Computed values

r2SCAN predicts that KNaB12H12 in P1 has a formation energy from the elements of -0.38 eV/atom.